cubic Al<sub>2</sub>La [Fd-3m, #227], carbon-vacancy pair (C<sub>i</sub>–V<sub>Al</sub>) by PBEsol (remark: not checked against measurements; probably only metastable against splitting into two defects) → formation energy relative to the most stable C site in the extreme Al-rich limit, where a native defect has zero formation energy 2.12 eV, formation energy relative to the most stable C site in the extreme La-rich limit, where a native defect has zero formation energy 0.92 eV, formation energy relative to the most stable C site, at the midpoint of the chemical potential range 1.52 eV